First-principles data

We ran LC-ωPBE-D3(BJ)/SMD//B3LYP-D4 on the B-O bond-breaking step in the acid hydrolysis of borosilicate glass by aqueous H3O⁺ (cluster model B(OH)2-OSi(OH)3) (plus 4 explicit H2O, etchant conc. 1 M, proceeding associatively) (remark: this method missed its lab check; in ωB97M-V/SMD it lies below a neighboring minimum, so is no barrier from that side; probably too high, as the hydronium must stay beside the bond) and found that its Gibbs free energy of the second transition state (H transfer) relative to the separated reactants at 25 °C is 60.1 kJ mol⁻¹.
We ran GGA-PBEsol on the polar Pca2₁ phase of HfO2 with 3.12 cat.% Ca and 3.12 cat.% W (zero stress, single Hf30CaWO64 SQS, homogeneous polarization switching via the tetragonal phase) (remark: the same calculation in r2SCAN+rVV10 missed its lab check; probably an upper bound; real films switch at far lower fields) and found that its E_c (intrinsic, max. path slope, forward) is 15.4 MV/cm and its homogeneous-switching coercive field from the path's steepest slope, backward is 13.1 MV/cm.
We ran HSE06-D3(BJ)//r²SCAN+rVV10 on the etch step (*Ge)GeH3 + *Ge-H → *Ge + *Ge + GeH4(g) (GeH4 leaving, with a neighbour's H; once the site has reacted with 2 H2) on H/Ge(111) at a coverage of one H on every top-layer Ge atom (periodic slab with a lateral area of 1.25 nm²) (remark: not checked against measurements; may include the relief of strain in an etched pit) and found that its ΔE_rxn to the adsorbed (pre-desorption) products is 0.95 eV.
When a surface Zr atom (bonded to 6 O, and to Cl of the adsorbate; 1.3 Å below the adsorbate-free surface's top heavy atom) beside intact adsorbed AlMe2Cl on clean monoclinic ZrO2(-111) slab (adsorbed at a surface density of 0.75 × 10¹⁴ per cm²) is calculated with r²SCAN ΔSCF on r²SCAN+rVV10 geometries (remark: its lab check passed, but had no case like this; its calibration, in a metal, may not carry over; less sure for a transition metal in a compound), the E_B(Zr 3d5/2) (adsorbate-free surface E_vac = 0, calibrated to one experimental line) is 186.82 eV.
When the Sr_{Hf}–Cu_{i} pair in baddeleyite-type HfO2 (charge +2, spin 1/2, about C1 symmetry, nucleus: Cu with 4 O at 1.81 to 1.83 Å and 2 Hf at 2.58 to 2.59 Å, part of the defect, 3.7 Å from the atom with the most spin) is calculated with r²SCAN on HSE06 geometries (remark: not checked against measurements), the nuclear quadrupole coupling constant e²qQ/h of ⁶³Cu is 42.9 MHz.
We ran LAK on r²SCAN geometries on an In atom (with a share of the trapped electrons; neighbours O at 2.03, 2.17 and 2.18 Å; nearest metal In at 3.10 Å; 1.5 Å from the defect) at an O vacancy (charge 0; the missing O was bonded to 4 In; nearest metals In at 1.5 Å, In at 2.2 Å, In at 2.2 Å, In at 2.5 Å and In at 3.7 Å) in a-In-Ga-O (cation ratio In:Ga = 3:1) (remark: such values missed their lab check, which had only other elements; a learned potential made the glass) and found that its ¹¹⁵In quadrupole coupling C_Q (eQV_zz/h) is -234 MHz and its quadrupole asymmetry parameter η is 0.37.
When splitting of chemisorbed CH2NH into adsorbed CH2N and a hydrogen adatom on Al-terminated NiAl(100) is calculated with rev-vdW-DF2 (remark: this method missed its lab check), the activation barrier relative to the adsorbed reactant is 1.82 eV and the E_a,app (from the gas-phase reactant) is -1.02 eV.
We ran rev-vdW-DF2 on Si2H6 on CoSi2(111), Si-terminated, precovered with iPr-dad (0.7 nm⁻²) (1.49 nm² cell, iPr-dad: 1,4-diisopropyl-1,4-diazabutadiene) and found that its Bader charge on the adsorbate (net) is -0.06 e, its adsorbate-induced work function change is 0.11 eV and its highest harmonic vibrational frequency of the adsorbate is 2149 1/cm.
We ran GGA-PBEsol on (Ga, Y) co-doped layered hexagonal AlN with 4.17% Ga and 4.17% Y on the cation sites, layers held flat (relaxed lattice parameters and positions (zero stress), one Al44Ga2Y2N48 SQS, no configurational averaging) (remark: not checked against measurements) and found that its energy referenced to the wurtzite polymorph is 197.7 meV per formula unit.
We ran PBE0-D3(BJ)/SMD//B3LYP-D4 on the Si-Si bond oxidation of SiF3-SiF3 (silicon cluster model) by H2O2 in aqueous solution (3 extra explicit H2O, [etchant] = 1 M, multistep oxidation pathway) (remark: this method missed its lab check; the change with temperature is unreliable) and found that its log10 k (Eyring, per bond, k in s⁻¹, 80 °C, 1 M etchant) is 8.5.
We ran r2SCAN meta-GGA on interstitial Mg at the threading edge (a-type) dislocation in AlN in P63mc (Burgers vector 1/3⟨11-20⟩, line along [0001], glide plane (1-100), core structure: 4 ring, one defect per 10.0 Å of line) and found that its nearest-neighbour distance of Mg in the bulk, charge state +2 is 2.01 Å and its Lowdin charge of Mg, bulk defect in charge state +2 is 1.74 e.
We ran PBEsol on r²SCAN geometries on one impact of a neutral 50 eV Ar atom on (101) face of α-cristobalite SiO2, hydroxylated with 4.9 single silanols per nm², then loaded with 2.5 HF per nm² (0° incidence (along the normal), aimed 0.1 Å from the top Si atom, passing an F 0.4 Å above the top at 0.65 Å and an Si 1.1 Å below the top at 0.10 Å, slab temperature 0 K) (remark: not checked against measurements; a longer run might end differently; an atom too slow to escape was removed all the same; one trajectory, not a mean) and found that its permanent energy change of the relaxed substrate and any sputtered or scattered species at rest, referenced to the unbombarded substrate and free projectile is 4.81 eV.